Computed values

crystal  space group  case  theory  result
Heusler TiCo2Al  Fm-3m  iridium substitutional on cobalt (IrCo), 1 in 16  rMS-RPBEl  density of electronic states g(E) within roughly 0.4 eV on either side of the Fermi level 0.339 states/eV per atom; degree of spin polarisation around EF 95.34 %; net spin magnetic moment per cell 8 μ_B; maximum local spin moment 0.835 μ_B
TiRh3  Pm-3m  indium substitutional on titanium (InTi), 1 in 8  HSE12s  density of electronic states g(E) within roughly 0.4 eV on either side of the Fermi level 0.562 states/eV per atom
La2RhSi3  P6/mmm  neutral Si-on-Rh antisite, 24-atom cell  DFT (PBEsol)  density of electronic states g(E) within roughly 0.4 eV on either side of the Fermi level 0.447 states/eV per atom
ordered Sn0.5Ge0.5  Cm  bismuth substitutional on germanium (BiGe) (next to 2 Ge and 2 Sn), 1 in 18  HSE06 hybrid DFT  density of electronic states g(E) within roughly 0.4 eV on either side of the Fermi level 0.111 states/eV per atom
Ga3AlNAs3  Pmm2  -  DFT (PBEsol)  density of electronic states g(E) within roughly 0.4 eV on either side of the Fermi level 0.062 states/eV per atom
La2Rh4GaAs3  C222  -  AM05  density of electronic states g(E) within roughly 0.4 eV on either side of the Fermi level 0.666 states/eV per atom
Pt3Te2Se  R32  -  mBEEF  density of electronic states g(E) within roughly 0.4 eV on either side of the Fermi level 0.528 states/eV per atom
HfPt4Se10  P-3m1  neutral hydrogen interstitial defect (H_i), 45-atom cell  HSE06+D3(BJ)  density of electronic states g(E) within roughly 0.4 eV on either side of the Fermi level 0.109 states/eV per atom